DFT results

Formula; System; Theory; Remark; Binding energy E_b of the hafnium 4f7/2 level with respect to the vacuum level of the surface without adsorbates (calibrated to one measured line) [eV]
bare monoclinic HfO2(-111); "surface Hf atom (bonded to 6 O, and to O of the adsorbate; 0.9 Å below the adsorbate-free surface's top heavy atom; one of 3 alike) beside reacted dicobalt hexacarbonyl tert-butylacetylene (rearranged), coverage 0.76 per nm²"; HSE06 ΔSCF on r2SCAN+rVV10 geometries; "its lab check passed, but had no case like this; its calibration, in a metal, may not carry over; other products may be lower; less sure, as electrons probably drifted into a level that the hole pulls down; less sure for a transition metal in a compound"; 21.69